Computed values

[WOF₂(OH)(H₂O)₂](aq), distorted octahedron, spin multiplicity 2 by B3LYP-D4/C-PCM with no outer waters -> highest harmonic vibrational frequency 3826 cm⁻¹